Calculated properties

Al(C2H5)Cl2* → Al(C2H5)Cl* + Cl* on Al/Cu-terminated η2-CuAl(001) (axes b < c < a) was studied in rev-vdW-DF2 (remark: this method missed its lab check), where its barrier height from the adsorbed reactant to the transition state equals 0.52 eV and its transition-state energy relative to the gas-phase reactant equals -1.62 eV.
a shorted capacitor of wurtzite Al0.67Sc0.33N (0001) on Mo(110) and under Ru(0001) (8 cation planes thick, ordered alloy with zigzag chains of the rarer cation, bcc Mo and hcp Ru strained to fit the film, abrupt single-domain model, polarized away from the top interface) was studied in PBEsol on r2SCAN+rVV10 geometries (remark: not checked against measurements), where its through-thickness electric field in the film (positive along P, negative against it) equals -1.0 MV/cm.
I_Sb in ordered Ga0.5Al0.5Sb (P-4m2) (ordered alloy, chemical potentials referenced to the elemental phases) was studied in HSE06 (remark: not checked against measurements), where its defect formation enthalpy with the Fermi energy at midgap equals 1.32 eV, its equilibrium charge state for a mid-gap Fermi level equals 2 e, its formation energy at the VBM for charge state +2 equals 0.23 eV and its formation energy at the VBM for charge state 0 equals 2.04 eV.
the elementary step CO2* → CO* + O* on O-covered Rh(111) with 9.9 preadsorbed O atoms per nm² (supercell area of 1.01 nm²) was studied in rev-vdW-DF2 (remark: this method missed its lab check on clean surfaces' barriers; the layer rearranges into a higher form than its reference, and a lower one may exist; the search may have missed a lower arrangement of the layer), where its reverse activation energy relative to the separately adsorbed products equals 1.13 eV.
Within B2GP-PLYP-D3(BJ)//ωB97X-D3(BJ), gaseous CoCp(NMe3) (name: (cyclopentadienyl)(trimethylamine)cobalt) (remark: not checked against measurements; the ion is at best metastable; a dipole-bound anion wouldn't show in this basis) is found to have an adiabatic EA with the anion optimized to a complex of weakly interacting fragments of -0.63 eV.
S-doped β-Ga2O3 (C2/m, 1.11% of O sites substituted, 6.3×10²⁰ cm⁻³) (periodic neutral dopants, site beside 3 Ga (1 of them tetrahedral), r2SCAN lattice of the undoped material, SOC not included) was studied in TASK on r2SCAN geometries (remark: not checked against measurements), where its calculated ⟨E⟩ − E_VBM of the S p gap level equals 0.39 eV, its calculated sulfur p gap-level bottom, from the VBM equals 0.25 eV, its calculated E_top − E_VBM of the S p level in the gap equals 0.52 eV, its filling fraction of the gap level with S p character equals 100 % and its S p gap level, fraction on S equals 31 %.
the Hf-O bond-breaking step in wet etching of HfO2 (modeled by the Hf(OH)3-OHf(OH)3 cluster) by liquid water (no extra explicit waters, [etchant] = 1 mol/L, by hydrolysis) was studied in LC-ωPBE-D3(BJ)/SMD//B3LYP-D4 (remark: this method missed its lab check; the metal has fewer neighbors than in many solids, so may react far more easily than its film; the metal may hold too few waters; ωB97M-V's barriers on metals are below measured ones; forms with a further bridge, which can be much lower, were left out), where its overall free-energy barrier ΔG‡ (25 °C, largest climb from the reactants or any earlier minimum) equals 50.8 kJ/mol and its lg(k/s⁻¹) per bond from Eyring theory in pure H2O at 25 °C equals 3.9.
Within HSE06, the V_Ga(H)_2 defect near the interface of an Al2SiO5 overlayer on GaN(0001) (Ga-face GaN(0001)/Al2SiO5, interface no. 1, 3.5 Å on the GaN side) (remark: one site in one model; this method missed its lab check) is found to have an A_iso(14N) of the atom with the highest spin population, q = 0 of 33.8 MHz.